| formula | space group | case | functional | remark | result |
|---|---|---|---|---|---|
| orthorhombic BaHOBr(010) surface | Pnma | slab thickness = 6.5 Å | r²SCAN+rVV10 | - | CBM depth below vacuum 1.2 eV |
| tetragonal Mg5PdAl | P4/mmm | substitutional In impurity at the Mg site (In(Mg)) (14-fold site), site fraction 1/20 | r²SCAN+rVV10 | - | substitutional energy 0.0 eV |
| orthorhombic BaNiGe(100) surface | Pnma | slab thickness = 11.7 Å | LDA | - | mean density of states in a window of roughly ±0.2 eV centred on EF 0.785 states/eV per atom |
| tetragonal CeCuOS | P4/nmm | - | HSE06 | - | mean density of states in a window of roughly ±0.4 eV centred on EF 0.001 states/eV per atom; highest spin magnetic moment among all atomic sites 0.906 μB |
| tetragonal MoRh5Ga4 | P4/mmm | - | r²SCAN+rVV10 | - | enthalpy of formation -0.6 eV atom⁻¹ |
| ScRh2Pt | P4/mmm | Ag substituting for Rh, 12.5% Ag | PBEsol+DMFT | - | max. long-lived d moment (PM state) 0.148 μB; maximum instantaneous local moment of a d shell 1.241 μB |
| Sn5Ge3Si4 | P1 | neutral Ge vacancy (next to 1 Ge, 2 Si and 1 Sn), 24-atom cell, from the pure elements | r²SCAN+SOC | doubtful | formation enthalpy 1.6 eV |
| orthorhombic CaO2(100) surface | Pna2_1 | slab thickness = 14.0 Å | SCAN | doubtful: it includes the strain energy of another functional's geometry | surface energy γ 1.4 J/m^2 |
| Rh2MoO6 | P42/mnm | neutral O vacancy (site 2 of 2), 36-atom cell, from the pure elements | GGA-PBEsol | - | formation enthalpy 3.2 eV |
| tetragonal MoCr4(100) surface | I4/m | slab thickness = 9.7 Å | HSE06 | - | mean density of states in a window of roughly ±0.2 eV centred on EF 0.537 states/eV per atom |
| SrIrSi | P213 | (001) surface, 12.9 Å film | LDA | - | calculated energy band gap 0.0 eV |
| trigonal Cd2Zn4S3Se3 | P3m1 | neutral vacancy on the Zn sublattice (V(Zn)) (site 4 of 4), 48-atom supercell, referenced to the pure elements | PET-OMat-S (machine-learned potential) | - | formation enthalpy 2.9 eV |